Simulation summary

Q: What does harmonic transition-state theory on rev-vdW-DF2 give for dissociation of adsorbed BHOC(CF3)(CHC(CF3)(O)) into adsorbed BOC(CF3)(CHC(CF3)(O)) and an adsorbed H atom on the (211) surface of Ir (remark: this method missed its lab check on barriers)?
A: The log10 of the forward rate constant in s⁻¹ (200 °C) is 8.2, the log10 of the forward rate constant in s⁻¹ (300 °C) is 9.1, the log10 of the forward rate constant in s⁻¹ (400 °C) is 9.8 and the log10 of the backward rate constant in s⁻¹ (300 °C, per site at unit coverages) is -1.4.

Task: estimate the harmonic transition-state theory on rev-vdW-DF2 result for the reaction Rh(acac)3* + H* → Rh(acac)2* + Hacac* on Rh(111) precovered with 5.1 H per nm² (1.57 nm² cell, Hacac: acetylacetone (enol), acac: acetylacetonate) (remark: this method missed its lab check on clean surfaces' barriers; the barrier may be too low, as DFT didn't follow the whole path; DFT didn't follow the whole path; may be too fast, as any rise to the separated fragments isn't counted).
Answer: log10 of the forward rate constant in s⁻¹ (200 °C, per site at unit coverages) -3.1, log10 of the forward rate constant in s⁻¹ (300 °C, per site at unit coverages) -0.1 and log10 of the forward rate constant in s⁻¹ (400 °C, per site at unit coverages) 2.0

Q: What does harmonic transition-state theory on RPBE//rev-vdW-DF2 give for the elementary step MoOCl4* + * → MoOCl3* + Cl* on Mo(321) (remark: it probably has a faster way to split; further bonds break past the saddle)?
A: The log10 of the forward rate constant in s⁻¹ (200 °C) is 12.2, the log10 of the forward rate constant in s⁻¹ (300 °C) is 12.3, the log10 of the forward rate constant in s⁻¹ (400 °C) is 12.4, the log10 of the backward rate constant in s⁻¹ (300 °C, per site at unit coverages) is -3.3 and the log10 of the reaction probability per collision from the gas (300 °C) is 0.0.

Task: estimate the harmonic transition-state theory on optB88-vdW//rev-vdW-DF2 result for the elementary step Ru(CH3CH)* + * → Ru* + CH3CH* on Ru(0001) (remark: the same calculation in rev-vdW-DF2 missed its lab check on barriers).
Answer: log10 of the forward rate constant in s⁻¹ (200 °C) 9.2, log10 of the forward rate constant in s⁻¹ (300 °C) 9.8, log10 of the forward rate constant in s⁻¹ (400 °C) 10.3 and log10 of the backward rate constant in s⁻¹ (300 °C, per site at unit coverages) 8.4

Q: What does harmonic transition-state theory on RPBE//rev-vdW-DF2 give for the splitting of Al(CH3)2Cl* into Al(CH3)Cl* and CH3* on the RuAl(100) surface with aluminum as the outermost layer?
A: The log10 of the forward rate constant in s⁻¹ (200 °C) is 4.9, the log10 of the forward rate constant in s⁻¹ (300 °C) is 6.4, the log10 of the forward rate constant in s⁻¹ (400 °C) is 7.4, the log10 of the backward rate constant in s⁻¹ (300 °C, per site at unit coverages) is 6.8 and the log10 of the reaction probability per collision from the gas (300 °C) is -5.0.

Q: What does harmonic transition-state theory on RPBE//rev-vdW-DF2 give for the reaction Cu(hfac)* + O* → Cu* + CF3C(O)2CHC(CF3)O* on Cu(111) (hfac: hexafluoroacetylacetonate) (remark: the saddle is only one stage's, and another may be higher; DFT didn't follow the whole path)?
A: The log10 of the forward rate constant in s⁻¹ (200 °C, per site at unit coverages) is -3.7, the log10 of the forward rate constant in s⁻¹ (300 °C, per site at unit coverages) is -1.1, the log10 of the forward rate constant in s⁻¹ (400 °C, per site at unit coverages) is 0.8 and the log10 of the backward rate constant in s⁻¹ (300 °C, per site at unit coverages) is 12.1.

Task: estimate the harmonic transition-state theory on rev-vdW-DF2 result for the surface reaction Al(CH3)2Br* → Al(CH3)2* + Br* on the Al-terminated γ-TiAl(110) surface (remark: this method missed its lab check on barriers).
Answer: log10 of the forward rate constant in s⁻¹ (200 °C) 10.9, log10 of the forward rate constant in s⁻¹ (300 °C) 11.4, log10 of the forward rate constant in s⁻¹ (400 °C) 11.5 and log10 of the reaction probability per collision from the gas (300 °C) 0.0

Task: estimate the harmonic transition-state theory on RPBE//rev-vdW-DF2 result for the *Al(CH3CH(CH2)CH3)3 + *IrCl(CO)3 → *Al(CH3CH(CH2)CH3)3Cl + *Ir(CO)3 step over the Al–Ir-terminated IrAl (110) facet (remark: only an estimate, as no saddle converged).
Answer: log10 of the forward rate constant in s⁻¹ (200 °C, per site at unit coverages) 6.9, log10 of the forward rate constant in s⁻¹ (300 °C, per site at unit coverages) 7.9 and log10 of the forward rate constant in s⁻¹ (400 °C, per site at unit coverages) 8.5

Q: What does harmonic transition-state theory on rev-vdW-DF2 give for the elementary step CH3NCH* → CH3NC* + H* over the silicon-terminated (021) facet of C49-phase TiSi2 (axis convention a < c < b) (remark: this method missed its lab check on barriers)?
A: The log10 of the forward rate constant in s⁻¹ (200 °C) is 6.9, the log10 of the forward rate constant in s⁻¹ (300 °C) is 7.9, the log10 of the forward rate constant in s⁻¹ (400 °C) is 8.6 and the log10 of the backward rate constant in s⁻¹ (300 °C, per site at unit coverages) is 9.4.

Task: estimate the harmonic transition-state theory on optB88-vdW//rev-vdW-DF2 result for the reaction Ni(tmeda)Cl2* → Ni(tmeda)Cl* + Cl* on Ni/Si-terminated NiSi(111) (tmeda: tetramethylethylenediamine) (remark: the same calculation in rev-vdW-DF2 missed its lab check on barriers; it probably has a faster way to split; further bonds break past the saddle).
Answer: log10 of the forward rate constant in s⁻¹ (200 °C) 11.5, log10 of the forward rate constant in s⁻¹ (300 °C) 11.7, log10 of the forward rate constant in s⁻¹ (400 °C) 11.8, log10 of the backward rate constant in s⁻¹ (300 °C, per site at unit coverages) -4.2 and log10 of the reaction probability per collision from the gas (300 °C) 0.0

Q: What does harmonic transition-state theory on rev-vdW-DF2 give for the reaction NH3* + Cl* → NH2* + HCl* on Mo/Si-terminated tetragonal MoSi2(110) (remark: this method missed its lab check on barriers)?
A: The log10 of the forward rate constant in s⁻¹ (200 °C, per site at unit coverages) is -3.0, the log10 of the forward rate constant in s⁻¹ (300 °C, per site at unit coverages) is -0.5, the log10 of the forward rate constant in s⁻¹ (400 °C, per site at unit coverages) is 1.3 and the log10 of the backward rate constant in s⁻¹ (300 °C, per site at unit coverages) is 10.1.

Q: What does harmonic transition-state theory on optB88-vdW//rev-vdW-DF2 give for the reaction AlH3(N(CH3)3)* → AlH3* + N(CH3)3* on Al-terminated θ-CuAl2(001) precovered with 2.2 dmap per nm² (1.83 nm² cell, dmap: 1-dimethylamino-2-propoxide) (remark: the same calculation in rev-vdW-DF2 missed its lab check on clean surfaces' barriers; the surface itself rearranges; no saddle, and the path may rise further; may be too fast, as any rise to the separated fragments isn't counted)?
A: The log10 of the forward rate constant in s⁻¹ (200 °C) is 12.1, the log10 of the forward rate constant in s⁻¹ (300 °C) is 12.5, the log10 of the forward rate constant in s⁻¹ (400 °C) is 12.7 and the log10 of the reaction probability per collision from the gas (300 °C, if the layer doesn't block it) is 0.0.